Calculated properties

LiCmTe2 (R-3m) | r2SCAN+rVV10 | size of the spin moment μS per curium atom with spin-orbit interaction included: 6.67 μ_B
Sr2RhPt3Ga4 (P-4m2) | r2SCAN | D(EF) with spin-orbit interaction: 0.38 per eV per atom
K2Cu3As4O12 (C2/m) | r2SCAN shifted to the HSE06 gap | n at 589 nm along the indicatrix axis 20° from the crystallographic c axis: 1.76 | index of refraction at 41° to the a-axis for a wavelength of 589 nm: 1.89 | RI at 589 nm (along b): 1.97
Sr4GaNbO8 (P21/c) | r2SCAN | hole effective mass along b: 4.4 mₑ | effective mass of holes in a direction inclined at 31° to [10−1]: 8.8 mₑ | effective mass of holes in a direction inclined at 20° to [101]: 31 mₑ